Simulation summary

Crystal, Case, Method, Remark, O 1s XPS binding energy shift (initial-state approximation) referenced to the mean of all O sites in the defect-free film [eV], "O 1s binding energy shift in the initial-state approximation, relative to the same atom without the defect [eV]"
amorphous InGaZnO₄ with a low mass density of 5.53 g cm⁻³, "O atom (bonded to 2 In and 1 Zn; to 2 In and 2 Zn without the defect; 2.97 Å from the defect) at interstitial H (charge +1; as a hydroxyl; nearest metals Zn at 2.6 Å, In at 2.7 Å, In at 2.8 Å, Ga at 3.2 Å and Ga at 3.2 Å)", DFT-r2SCAN, "not checked against measurements; a learned potential made the glass; includes a lasting rearrangement of the glass; without the cell's charged background, about 0.2 eV higher per unit of positive charge; with the core hole its sign may differ", -0.70, -0.52